wurtzite ZnO with Ca on 33.3% of the cation sites, stress-free, one quasi-random Zn32Ca16O48 cell; DFT (PBEsol) (remark: the same calculation in r2SCAN+rVV10 missed its lab check); electronic dielectric constant in the basal plane: 4.22; ε∞,∥: 4.25